{"compound": "Ce5Ti2O12", "space_group": "C2/m", "method": "Boltzmann equation in r2SCAN", "remark": "without scattering by electrons or spins; metallic, and in good metals electrons carry most of the heat; the lattice part leaves out scattering by electrons, so may be too high", "κL,max/κL,min (r2SCAN, 300 K)": 1.28, "lattice thermal conductivity along the least conductive direction at 300 K (r2SCAN) [W/m-K]": 4.18, "average κL at 300 K (BTE, r2SCAN) [W/m-K]": 4.75}
{"compound": "pyrophanite (manganese metatitanate)", "space_group": "No. 148", "method": "Boltzmann equation in r2SCAN", "remark": "without scattering by spins", "κL,max/κL,min (r2SCAN, 300 K)": 1.15, "lattice thermal conductivity along the least conductive direction at 300 K (r2SCAN) [W/m-K]": 7.16, "average κL at 300 K (BTE, r2SCAN) [W/m-K]": 7.86}
{"compound": "Ba₃Ir₂O₉", "space_group": "No. 167", "method": "Boltzmann equation in r2SCAN", "remark": "without scattering by spins", "κL,max/κL,min (r2SCAN, 300 K)": 1.04, "lattice thermal conductivity along the least conductive direction at 300 K (r2SCAN) [W/m-K]": 1.96, "average κL at 300 K (BTE, r2SCAN) [W/m-K]": 2.01}
{"compound": "Li₂Ni₃F₈", "space_group": "No. 12", "method": "Boltzmann equation in r2SCAN", "remark": "without scattering by spins", "κL,max/κL,min (r2SCAN, 300 K)": 3.35, "lattice thermal conductivity along the least conductive direction at 300 K (r2SCAN) [W/m-K]": 3.75, "average κL at 300 K (BTE, r2SCAN) [W/m-K]": 9.41}
{"compound": "V₂Si₂O₇", "space_group": "No. 2", "method": "Boltzmann equation in r2SCAN", "remark": "without scattering by spins", "κL,max/κL,min (r2SCAN, 300 K)": 1.04, "lattice thermal conductivity along the least conductive direction at 300 K (r2SCAN) [W/m-K]": 6.92, "average κL at 300 K (BTE, r2SCAN) [W/m-K]": 7.04}